DFT results

La(Y)× in LaYBC₂ in I4mm (25 atoms/cell) was studied in optB88-vdW, where its density of states within about 0.4 eV of the Fermi level equals 0.280 states/eV per atom.
Within rVV10, Sb(Se) in HfSn₂Se₆ in R-3 (1-in-24 replacement) (remark: doubtful: the cell isn't fully relaxed) is found to have a density of states within about 0.4 eV of the Fermi level of 0.336 states/eV per atom.
Within PBEsol, a neutral Hf vacancy (next to 6 C) in Hf2Ta2C3N in Pmmm (32-atom cell) is found to have a density of states within about 0.4 eV of the Fermi level of 0.222 states/eV per atom.
V(Ag)× in Hf₂AgZn₂ in P4/mbm (30 atoms/cell) was studied in PBEsol, where its density of states within about 0.4 eV of the Fermi level equals 0.657 states/eV per atom.
A neutral S vacancy (site 1 of 4) in NbMoS2Se2 in Pm (24-atom cell) was studied in LDA, where its density of states within about 0.4 eV of the Fermi level equals 0.522 states/eV per atom.
Within TM, V(Si)× in ThSi₂ in P6/mmm (24 atoms/cell) is found to have a density of states within about 0.4 eV of the Fermi level of 0.578 states/eV per atom.
Within r²SCAN+SOC, MgLu₂Ge₂ in P4/mbm is found to have a density of states within about 0.4 eV of the Fermi level of 0.250 states/eV per atom.
Within r²SCAN, V(Ni)× in NiCu₄ in I4/mmm (25 atoms/cell) is found to have a density of states within about 0.4 eV of the Fermi level of 0.487 states/eV per atom, a spin polarisation near the Fermi level of -18.00 % and a largest spin moment on one atom of 0.265 μB.
Within PBEsol, Rh(Co) (site 1 of 2) in Sr₂Co₂O₅ in Cm (1-in-8 replacement) is found to have a density of states within about 0.4 eV of the Fermi level of 0.586 states/eV per atom, a spin polarisation near the Fermi level of -49.03 %, a net spin moment of the cell of 15.76 μB and a largest spin moment on one atom of 2.330 μB.
Sn(Ti) (site 3 of 3) in Ti₅Al₂C₃ in R-3m (1-in-20 replacement) was studied in SOGGA, where its density of states within about 0.4 eV of the Fermi level equals 0.356 states/eV per atom.
V(Ti)× (site 3 of 3) in Ti₅MoZn₄ in P4/mmm (40 atoms/cell) was studied in PBEsol, where its density of states within about 0.4 eV of the Fermi level equals 0.898 states/eV per atom.
Within MS-PBEl, HfZrTi₄N₆ in P3m1 is found to have a density of states within about 0.4 eV of the Fermi level of 0.386 states/eV per atom.